First-principles data

* Cr2FeGaN [P4/mmm]: DFT-r2SCAN bulk modulus B 130 GPa
* NbRh4In3 [I4/mmm]: DFT-r2SCAN bulk modulus B 183 GPa
* Mg3HfIn4 [I4/mmm]: DFT-r2SCAN bulk modulus B 61 GPa
* Ba3Sc2TaO9 [P-3m1]: DFT-r2SCAN bulk modulus B 148 GPa
* GdZn2 [Imma]: DFT-r2SCAN bulk modulus B 65 GPa
* Ba2CaPd4Ge3 [P-4m2]: DFT-r2SCAN bulk modulus B 71 GPa
* NaBa4Sb3O12 [Im-3m]: DFT-r2SCAN bulk modulus B 120 GPa
* BaSr5Mg4 [P4/mmm]: DFT-r2SCAN bulk modulus B 16 GPa
* YbOCl [R-3m]: r²SCAN+rVV10 bulk modulus B 45 GPa
* CaIr2GeSi [I4mm]: DFT-r2SCAN bulk modulus B 141 GPa
* YIrSb [P-62m]: DFT-r2SCAN bulk modulus B 131 GPa
* Sc4SiSe3 [P2/c]: DFT-r2SCAN bulk modulus B 82 GPa